Calculations on gaseous Hf(NMe2)4(CO) with PBE0-D3(BJ) yield a total dipole moment of 0.49 D, a HOMO energy, E_HOMO of -5.57 eV, a calculated HOMO–LUMO gap of 4.57 eV, a zero-point vibrational energy of 871.3 kJ mol⁻¹, a standard molar entropy at 298 K of 677 J/(mol K) and a harmonic wavenumber of the most intense infrared absorption of 2961 cm⁻¹.
With PBE0-D3(BJ)//ωB97X-D3(BJ), we obtain for the gas-phase dissociative ionization e⁻ + Cu(thd) → Cu + thd⁺ (rearranged) + 2 e⁻ (thd: 2,2,6,6-tetramethyl-3,5-heptanedionato) (remark: not checked against measurements) a thermochemical threshold Eth(0 K) of 9.38 eV.
With HSE06 on r²SCAN geometries (VASP), we obtain for the Bi_Si substitutional defect at a (0001) double Shockley SF (DSSF) with (6,2) stacking in SiC [P63mc] (4H polytype, Zhdanov numbers counted towards the Si face, charge +1) (remark: not checked against measurements; uncertain by about 0.01 eV from the potential step across the fault) a segregation energy (on the site nearest the fault plane, negative if bound, from the bulk's hexagonal site, from the side of the polar fault on which the guest's energy is lower) of 0.131 eV and a segregation energy (on the lowest site near the fault, negative if bound, from the bulk's hexagonal site, from the side of the polar fault on which the guest's energy is lower) of 0.062 eV.
Calculations on the gas-phase reaction TaF5 + H2 → TaHF4 + HF with r²SCAN-D4//PBE0-D3(BJ) (remark: not checked against measurements; the saddle lies below the separated products) yield an enthalpy of activation at 298 K (one step, relative to separated reactants) of 142.5 kJ mol⁻¹.
With r²SCAN+rVV10, we obtain for Zr-substituted perovskite SrTiO3 (1 Zr on Ti sites per 8 formula units) (stress-free, space group R3) (remark: not checked against measurements) an ECoN(Ti) of 5.7, a max. Ti displacement from ideal site of 0.13 angstrom, an average length of the bonds to zirconium of 2.058 angstrom, a minimum Zr bond distance d_min of 2.044 angstrom, an ECoN(Zr) of 6 and a max. Zr displacement from ideal site of 0.03 angstrom.
Calculations on gaseous GeH3(NH2) (name: aminogermane) with B2GP-PLYP-D3(BJ)//ωB97X-D3(BJ) (remark: not checked against measurements) yield a vertical ionization energy of 9.78 eV and an IE_ad of 9.02 eV.
With r²SCAN+rVV10, we obtain for wurtzite-type ZnO with lithium substituted on 4.17% and indium on 4.17% of the cation sites (stress-free, one quasi-random Zn44Li2In2O48 cell, uniform polarization reversal through the layered hexagonal structure) a V‡ per cation site of 22.59 Å^3, a ratio of lattice constants c/a at the transition state of 1.302 and a calculated VBM–CBM gap (at the transition state) of 1.24 eV.
Calculations on the elementary step CH2OH* + * → CHOH* + H* on RuAl(100) with Al termination with r²SCAN+rVV10//rev-vdW-DF2 (remark: the same calculation in rev-vdW-DF2 missed its lab check) yield an ETS − EIS, with the adsorbed reactant as initial state of 2.00 eV.
With rev-vdW-DF2 on r²SCAN+rVV10 geometries, we obtain for the reaction Si-C + HF → Si-F + H-C of one molecule with one Si-C bond in CH2-bridged OSG (SiCOH) with CH2 at 25% of the bridging sites (modeled as Si32C16O48H32) (at one 1.86 Å bond picked as typical, with the attacked Si bonded to 2 O and 2 C, and the leaving C to 2 H and 2 Si at angles of 107°, 110° and 115° to the bond) (remark: the same calculation in r2SCAN+rVV10 missed its lab check on reaction energies; the glass is a bond-switching model) an energy of the product minus that of the free molecule plus the empty glass of -0.51 eV.
With RPBE on PBEsol geometries, we obtain for the Mo vacancy at the 1/2⟨111⟩ screw dislocation in Mo [Im-3m] (Burgers vector 1/2⟨111⟩, line along ⟨111⟩, one defect per 8.1 Å of line) (remark: the same calculation in r2SCAN missed its lab check in other metals) a defect–dislocation binding energy, positive for attraction of 0.88 eV.
With PBEsol on HSE06 geometries, we obtain for F on O's site next to interstitial H in alpha-Al2O3 [R-3c] (charge -1, spin 1/2, about C1 symmetry, nucleus: Al with 1 H at 1.58 Å and 5 O at 1.88 to 2.15 Å, 3.6 Å from the atom with the most spin) (remark: this charge is never the stable one; the isotropic part lacks core polarization) an isotropic ²⁷Al HFCC of 266 MHz and an axial part b of the aluminum-27 hyperfine interaction (A∥ = A_iso + 2b) of 8.89 MHz.
With r²SCAN on r²SCAN+rVV10 geometries, we obtain for a slab model of the orthorhombic Pbcn HfO2 (111) surface (free-standing, 5 cation layers) (indexed on a 4.9 × 5.7 × 5.2 Å cell, with 2 H2O taken up on each face per 48 Å² cell) (remark: not checked against measurements) an excess energy over the bulk monoclinic (P21/c) polymorph and free H2O molecules at 0 K of 166.7 meV per cation and a parent bulk phase energy with the monoclinic (P21/c) bulk set to zero of 92.7 meV per cation.